Simulation summary

Task: estimate the DFT (r2SCAN) result for MgLi₂Si in P4̄3m.
Answer: Li phonon band center 296 cm^-1, Mg phonon band center 227 cm^-1 and Si phonon band center 221 cm^-1

Q: What does DFT (r2SCAN) give for Mg₅CaP₄ in P3̄m1?
A: The Ca phonon band center is 171 cm^-1, the Mg phonon band center is 237 cm^-1 and the P phonon band center is 245 cm^-1.